Simulation summary

[HISS] substitutional C on an O site with added H near the amorphous SiO2/amorphous InGaZnO4 interface, 2.2 Å into the amorphous InGaZnO4 from interface 2 (remark: one site in one model; a metastable level in HSE06; the passivant doesn't stay bonded at the defect; includes a wider rearrangement of the stack; an unsure charge correction; the same calculation in HSE06 missed its lab check): transition level above valence band of amorphous InGaZnO4 (+4/+3) = 2.14 eV
[TASK] substitutional C on an O site with added F near the amorphous Al2O3/amorphous InGaZnO4 interface, 1.2 Å into the amorphous InGaZnO4 from interface 1 (remark: one site in one model; one charge is only metastable; includes a wider rearrangement of the stack; an unsure charge correction; its depth differs with its charge; the same calculation in HSE06 missed its lab check): transition level above valence band of amorphous InGaZnO4 (+5/+4) = 4.12 eV
[TASK] O vacancy with added S near the amorphous HfO2/amorphous InGaZnO4 interface, 0.8 Å into the amorphous InGaZnO4 from interface 1 (remark: one site in one model; the passivant doesn't stay bonded at the defect; includes a wider rearrangement of the stack; an unsure charge correction; the same calculation in HSE06 missed its lab check): transition level above valence band of amorphous InGaZnO4 (+6/+4) = 1.07 eV